Computed values

Task: estimate the r²SCAN result for a Zn atom (bonded to 5 O; to 4 O without the defect; 2.61 Å from the defect) at interstitial H (charge +1; as a hydroxyl; nearest metals Zn at 2.6 Å, In at 2.7 Å, In at 2.8 Å, Ga at 3.2 Å and Ga at 3.2 Å) in amorphous InGaZnO4 of low density (5.53 g/cm³) (remark: such values missed their lab check; a learned potential made the glass; includes a lasting rearrangement of the glass).
Answer: quadrupole coupling C_Q of ⁶⁷Zn -21.6 MHz and field-gradient asymmetry η 0.23